Computed values

HSE06+BSE predicts that Ag3 Br6 Lu1 [R3] (cell parameters taken from Na$_3$LuBr$_6$) has a BSE refractive index at 589 nm of 2.152.
HSE06+BSE predicts that Cs2Li2SeTe [P4mm] has a BSE refractive index at 589 nm of 2.426.
HSE06+BSE gives FrCs3I4 [Cmmm] a BSE refractive index at 589 nm of 1.891.
HSE06+BSE gives Mg3SSe2 [Immm] (at 2.5 GPa) a BSE refractive index at 589 nm of 2.657.
HSE06+BSE predicts that Mg1 O2 Zn1 [Pmmn] has a BSE refractive index at 589 nm of 1.959.
HSE06+BSE predicts that Be1 Se4 Zn3 [I$\bar{4}$2m] has a BSE refractive index at 589 nm of 2.804.
HSE06+BSE gives double perovskite Ba$_2$ScSbO$_6$ (under biaxial strain of +0.75% in the (001) plane) a BSE refractive index at 589 nm of 2.151.
HSE06+BSE gives HfSiGe2O8 [P2/m] a BSE refractive index at 589 nm of 2.010.